| crystal | space group | case | method | remark | final-state (screening) part of the Si 2p shift (relative to the perfect crystal) [eV] |
|---|---|---|---|---|---|
| α-quartz O<sub>2</sub>Si | P3<sub>2</sub>21, no. 154 | oxygen divacancy (V<sub>O</sub>–V<sub>O</sub>), charge +2, atom: Si with 2 O at 1.57 to 1.59 Å and 1 Si at 2.41 Å, 1.3 Å from the defect | r2SCAN ΔSCF | such values missed their lab check; the frozen core may make Si's shifts 10 to 20% too large | -0.50 |